Computed values

compound; symmetry; functional; Re(ε) at 633 nm; imaginary part of the dielectric constant at a wavelength of 633 nm
Ba3Ru2O7; I4/mmm; r2SCAN; 3.9; 0.45